First-principles data

diamond-cubic germanium in #227, Bi–B complex (Bi(Ge)–B(Ge)), 0 charge state, lattice parameters fixed at experimental values
functional: r²SCAN
remark: such values missed their lab check; one k-point can split like atoms by about 0.3 eV
initial-state Ge 2p binding-energy shift from the perfect crystal (mean over 3 atoms 2.7 Å from the defect's centre): -0.06 eV
initial-state Ge 2p binding-energy shift from the perfect crystal (mean over 3 atoms 3.4 Å from the defect's centre): 0.17 eV
initial-state Ge 2p binding-energy shift from the perfect crystal (mean over 5 atoms 4.0 Å from the defect's centre): 0.00 eV
initial-state Ge 2p binding-energy shift from the perfect crystal (mean over 3 atoms 4.8 Å from the defect's centre): -0.08 eV
initial-state Ge 2p binding-energy shift from the perfect crystal (one atom 5.3 Å from the defect's centre): 0.08 eV
initial-state Ge 2p binding-energy shift from the perfect crystal (one atom 5.6 Å from the defect's centre): -0.08 eV

α-quartz germanium oxide, vacancy–F complex (V(O)–F(O)), in the q = -1 charge state
functional: r²SCAN
remark: such values missed their lab check
initial-state Ge 2p binding-energy shift from the perfect crystal (mean over 2 atoms 2.1 Å from the defect's centre): -0.59 eV
initial-state O 1s binding-energy shift from the perfect crystal (mean over 2 atoms 2.6 Å from the defect's centre): -0.89 eV
initial-state O 1s binding-energy shift from the perfect crystal (mean over 2 atoms 2.8 Å from the defect's centre): -0.72 eV
initial-state Ge 2p binding-energy shift from the perfect crystal (mean over 2 atoms 2.8 Å from the defect's centre): -0.70 eV
initial-state O 1s binding-energy shift from the perfect crystal (mean over 2 atoms 3.1 Å from the defect's centre): -0.77 eV
initial-state O 1s binding-energy shift from the perfect crystal (mean over 2 atoms 3.9 Å from the defect's centre): -1.10 eV